Computed values

rev-vdW-DF2//r2SCAN+rVV10 gives the reaction O-H* + AlMe3 → O-AlMe2* + CH4 (AlMe3 = trimethylaluminium) on methyl-terminated amorphous SiO₂ with residual OH (2.8 Si-CH₃ and 1.4 OH per nm²), a model of SiOCH (simulation cell cross-section 1.45 nm²) (remark: not checked against measurements; one patch of a glass that a learned potential made; the slab may have a lower form) an energy of the adsorbed products relative to the separated reactants of -2.18 eV, an overall reaction energy, separated reactants to separated products of -2.06 eV and an energy required to desorb the gaseous product of 0.13 eV.
HSE06 ΔSCF on r2SCAN geometries predicts that a pair made of a N substitutional on O and an O vacancy defect in monoclinic ZnGaInO₄ in P2/m (Ga and Zn ordered in rows, charge -1, on the O site with 2 Ga at 1.88 to 2.15 Å and 2 Zn at 1.97 Å and the O site with 2 Ga at 1.90 Å and 2 Zn at 1.99 to 2.34 Å, atom: N with 2 Ga at 1.86 to 1.90 Å and 2 Zn at 1.95 to 2.03 Å, part of the defect) (remark: such values missed their lab check) has a N 1s XPS chemical shift vs. N on the O site (q = -1) of 0.31 eV.